{"compound": "VNi₄Al₅", "space_group": "P4/mmm", "method": "r²SCAN", "log moment slope with log volume": 4.92, "hydrostatic bulk modulus [GPa]": 151}
{"compound": "Y2ZrCo2", "space_group": "Immm", "method": "r²SCAN", "log moment slope with log volume": 4.60, "hydrostatic bulk modulus [GPa]": 73.1}
{"compound": "Pt₂ScO₆", "space_group": "P3̄1m", "method": "r²SCAN", "log moment slope with log volume": 0.15, "hydrostatic bulk modulus [GPa]": 175}
{"compound": "MoPd₆Ga", "space_group": "P4/mmm", "method": "r²SCAN", "log moment slope with log volume": 1.92, "hydrostatic bulk modulus [GPa]": 193}
{"compound": "Ni₂Pt₆Ga", "space_group": "C2/m", "method": "r²SCAN", "log moment slope with log volume": 1.63, "hydrostatic bulk modulus [GPa]": 225}
{"compound": "Ni₂S₃ (dinickel trisulfide)", "space_group": "R3̄c", "method": "r²SCAN", "log moment slope with log volume": 5.32, "hydrostatic bulk modulus [GPa]": 111}
{"compound": "MnGaAl", "space_group": "P4₂/mmc", "method": "r²SCAN", "log moment slope with log volume": 1.46, "hydrostatic bulk modulus [GPa]": 89.9}
{"compound": "Co₄PdAl₅", "space_group": "P4/mmm", "method": "r²SCAN", "log moment slope with log volume": 2.86, "hydrostatic bulk modulus [GPa]": 175}